At the HSE06 level, Ga5AlN6 (space group Pmm2) shows a calculated widest gap in the density of states around E$_{F}$ of 3.307 eV and a calculated E$_{gap}$ (HOMO-LUMO) of 3.307 eV.
According to r2SCAN, a (10$\bar{1}$0)-oriented slab of Cu$_{4}$Mn$_{3}$Ge$_{2}$ (approximately 12 Å thick, indexed in the ordered unit cell, with Pd on the outermost Cu sites) has a density of states N(E) averaged over approximately E$_{F}$ ± 0.2 eV of 0.419 states/eV per atom, a spin polarisation in the vicinity of the Fermi level of -22.59 % and a maximum spin magnetic moment on a single atom of 3.981 μ_B.
According to optPBE-vdW, In$_{5}$PAs$_{4}$ (110) (space group I4/mmm) (film 11.2 angstroms in thickness) (remark: doubtful: it includes the strain energy of another functional's geometry) has a surface energy σ of 0.38 J/m².
According to HSE06, CoGe (100) (space group Pnma) (film 8.0 angstroms in thickness) has a spin polarisation in the vicinity of the Fermi level of 10.17 % and a maximum spin magnetic moment on a single atom of 1.890 μ_B.